Simulation summary

Task: estimate the DFT-r2SCAN result for Mn substituting for Mo at the coincidence interface of tetragonal MoSi2(110) with Ti(0001) (one solute atom per 0.71 nm², matched at 4:9 surface cells, rotated by 0.1°, Ti strained by 2.8% and 2.5%) (remark: not checked against measurements; an idealized interface, with no sites tried inside the Ti; the conductor would break within itself first).
Answer: surface segregation energy of the solute from a substitutional site in bulk MoSi$_{2}$ to the Ti fracture surface, negative when segregation is favorable 0.85 eV